First-principles data

| compound | space group | case | method | remark | result |
|---|---|---|---|---|---|
| ZrTi$_3$C$_2$S$_2$ | P3m1, no. 156 | - | HSE | - | density of states within about 0.4 eV of the Fermi level 0.230 states/eV per atom |
| Ir2Sn | Pnma | - | HSE | - | density of states within about 0.4 eV of the Fermi level 0.339 states/eV per atom |
| Zr$_2$TiMoC$_4$ | R3m, no. 160 | substitutional Ge impurity at the C site (Ge$_{C}$) (next to 3 Mo and 3 Zr), 1 in 16 | GGA-PBEsol | doubtful: the cell, or its vacuum, may be too small for this result | density of states within about 0.4 eV of the Fermi level 0.236 states/eV per atom |
| In$_3$AlN$_3$As | P3m1, no. 156 | substitutional S impurity at the As site (S$_{As}$), 1 in 4 | AM05 | - | density of states within about 0.4 eV of the Fermi level 0.054 states/eV per atom |
| ZnSn4 | C2/c | - | GGA-PBEsol | - | density of states within about 0.4 eV of the Fermi level 0.477 states/eV per atom |
| Hf$_3$TiRh$_4$Si$_4$ | Pm, no. 6 | - | r²SCAN | - | density of states within about 0.4 eV of the Fermi level 0.610 states/eV per atom; shear modulus (Hill average) 105.5 GPa; Young's modulus (Hill average) 269.6 GPa; energy of mixing from TiRhSi and HfRhSi in the Pnma structure 3.652 meV/atom; Poisson's ratio (Hill average) 0.278; longitudinal speed of sound in a polycrystal 5.854 km/s |
| Ni3Ti-type TiPt$_3$ | - | substitutional Sr impurity at the Ti site (Sr$_{Ti}$) (site 2 of 2), 1 in 12 | r²SCAN | - | density of states within about 0.4 eV of the Fermi level 0.458 states/eV per atom |
| Pt9Zn2Sn | P4/mmm | neutral Pt vacancy (site 4 of 4), 24-atom cell | r²SCAN+SOC | - | density of states within about 0.4 eV of the Fermi level 0.668 states/eV per atom |
| YIn$_3$Te$_4$ | R$\bar{3}$m, no. 166 | neutral In self-interstitial (In$_{i}$), 32-atom cell | r²SCAN+SOC | - | density of states within about 0.4 eV of the Fermi level 0.302 states/eV per atom |
| Ti$_4$Ag$_2$Al$_9$Fe | Cmmm, no. 65 | middle pair | HSE | - | density of states within about 0.4 eV of the Fermi level 0.333 states/eV per atom; spin polarisation near the Fermi level 6.41 %; net spin moment of the cell 3.635 μB; largest spin moment on one atom 2.948 μB |
| WPt$_3$ | P6$_3$/mmc, no. 194 | - | MS1 | - | density of states within about 0.4 eV of the Fermi level 0.588 states/eV per atom |
| Pt$_3$Cu$_5$ | Cmmm, no. 65 | substitutional Cd impurity at the Cu site (Cd$_{Cu}$) (site 1 of 3), 1 in 20 | GGA-PBEsol | - | density of states within about 0.4 eV of the Fermi level 0.675 states/eV per atom |
| Mn$_{21}$Au$_2$C$_6$ | R3m, no. 160 | far pair | GGA-PBEsol | doubtful | density of states within about 0.4 eV of the Fermi level 0.992 states/eV per atom; spin polarisation near the Fermi level 3.00 %; net spin moment of the cell 8.813 μB; largest spin moment on one atom 2.280 μB; interaction energy of the pair (negative for attraction) -1.421 eV |
| La$_2$Co$_2$Si | R$\bar{3}$m, no. 166 | substitutional Al impurity at the Co site (Al$_{Co}$), 1 in 14 | LDA | - | density of states within about 0.4 eV of the Fermi level 1.062 states/eV per atom |
| RhZnSb | F-43m | Si substituting for Sb, 1 in 8 | HSE | - | density of states within about 0.4 eV of the Fermi level 0.424 states/eV per atom |
| In$_8$N$_7$As | Pm, no. 6 | neutral N monovacancy (V$_{N}$) (site 2 of 7), 32-atom cell | HSE | - | density of states within about 0.4 eV of the Fermi level 0.110 states/eV per atom |
| RhZn7 | Fm-3m | - | r²SCAN+SOC | - | density of states within about 0.4 eV of the Fermi level 0.325 states/eV per atom |
| SrYCr2O8 | I-4m2 | neutral Cr vacancy (site 1 of 2), 36-atom cell | HSE | - | density of states within about 0.4 eV of the Fermi level 0.012 states/eV per atom; net spin moment of the cell 3 μB; largest spin moment on one atom 0.835 μB |
| TaWS$_3$Se | Pm, no. 6 | - | LDA | - | density of states within about 0.4 eV of the Fermi level 0.473 states/eV per atom |
| BaMg$_4$In$_8$ | C2/m, no. 12 | neutral H interstitial defect (H$_{i}$), 26-atom cell | optB88-vdW | - | density of states within about 0.4 eV of the Fermi level 0.387 states/eV per atom |
| alpha-UB$_2$C | - | neutral C-on-B antisite defect (C$_{B}$), 32-atom cell | GGA-PBEsol | - | density of states within about 0.4 eV of the Fermi level 0.979 states/eV per atom |
| CrRhPt$_{14}$ | P4/mmm, no. 123 | neutral Pt monovacancy (V$_{Pt}$) (site 3 of 5), 32-atom cell | BEEF-vdW | - | density of states within about 0.4 eV of the Fermi level 1.390 states/eV per atom; spin polarisation near the Fermi level 13.80 %; largest spin moment on one atom 2.681 μB |
| RhCo$_2$Ni$_9$ | P4/mmm, no. 123 | - | r²SCAN | - | density of states within about 0.4 eV of the Fermi level 1.077 states/eV per atom; spin polarisation near the Fermi level -70.65 %; largest spin moment on one atom 2.051 μB |
| ordered Sc$_{1.5}$In$_{0.5}$N | P6$_3$/mmc, no. 194 | - | r²SCAN-L | doubtful | density of states within about 0.4 eV of the Fermi level 0.346 states/eV per atom |